DFT results

Crystal & Space group & System & Functional & Remark & Heat of solution of cobalt (references: bulk Co, N2) [eV] \\
\hline
Nb2N & P-31m & Co on N's site, the lowest of the inequivalent sites & DFT-r2SCAN & not checked against measurements & 5.68 \\